First-principles data

- short-circuited Ru(0001)/HfO2(111)/Ru(0001) capacitor with a polar Pca2_1 film, 6 cation planes thick, hcp Ru strained to fit the film, abrupt single-domain model, polarization counted from cubic fluorite, polarized from bottom to top, with one O vacancy just under cation plane 6 from the bottom (by its place in the cubic fluorite), on a site that is fourfold in the bulk, one per 45 Å², neutral cell, planes counted from the interface that the polarization points away from: r2SCAN+rVV10 (remark: not checked against measurements; the vacancy moved to another sort of site, and these values are for that one) shift of the local bands in cation layer 1 caused by the defect, measured from the Fermi energy -0.01 eV, shift of the local bands in cation layer 2 caused by the defect, measured from the Fermi energy -0.03 eV, shift of the local bands in cation layer 3 caused by the defect, measured from the Fermi energy -0.04 eV, shift of the local bands in cation layer 4 caused by the defect, measured from the Fermi energy -0.05 eV, shift of the local bands in cation layer 5 caused by the defect, measured from the Fermi energy -0.10 eV, shift of the local bands in cation layer 6 caused by the defect, measured from the Fermi energy 0.07 eV